Task: estimate the B2GP-PLYP-D3(BJ)//ωB97X-D3(BJ) result for the gas-phase bond fission of SiHClBr$_{2}$ yielding SiClBr$_{2}$ + H (remark: not checked against measurements).
Answer: bond dissociation energy at 0 K 3.68 eV

Q: What does r2SCAN-D4//PBE0-D3(BJ) give for the gas-phase reaction RuCl4 → RuCl3 + Cl (remark: not checked against measurements; a ground state's spin is unsure)?
A: The BDE at 298 K is 254.3 kJ/mol.

Q: What does transition-state theory on rev-vdW-DF2//r2SCAN+rVV10 give for aniline adsorbed on hydroxylated m-HfO$_{2}$($\bar{1}$11) (2.3 terminal OH/nm², 2.3 bridging OH/nm²) (1.31 nm² cell) (remark: not checked against measurements)?
A: The activation energy of non-dissociative desorption at 250 °C (Arrhenius) is 1.35 eV, the log10(k$_{des}$/s⁻¹) for molecular desorption at 150 °C is 2.0, the log10(k$_{des}$/s⁻¹) for molecular desorption at 250 °C is 5.1, the log10(k$_{des}$/s⁻¹) for molecular desorption at 350 °C is 7.1 and the log10(k$_{des}$/s⁻¹) for molecular desorption at 450 °C is 8.6.

Q: What does r2SCAN+rVV10 give for a free-standing (011) film of 8 cation layers cut from polar orthorhombic (Pca21) ZrO2 (polar axis c, with 1 × (Cl⁻ added on the positive face and H⁺ added on the negative face) per 38 Å² cell) (remark: not checked against measurements; sensitive to the arrangement of H; the k-mesh can miss a band edge)?
A: The E$_{ea}$ relative to the bulk conduction-band edge (positively polarised face) is 4.36 eV and the E$_{ea}$ relative to the bulk conduction-band edge (negatively polarised face) is 1.73 eV.